* gaseous Ir(MeCp), name: (methylcyclopentadienyl)iridium: ωB97M-V//ωB97X-D3(BJ) Ir 6s share of the extra electron's orbital in the relaxed anion 69 %, Ir 5d share of the extra electron's orbital in the relaxed anion 7 %, C 2p share of the extra electron's orbital in the relaxed anion 6 %, share of the extra electron's orbital in the relaxed anion that lies outside the free atoms' occupied shells 16 %, root-mean-square radius of the extra electron's orbital in the relaxed anion 2.1 Å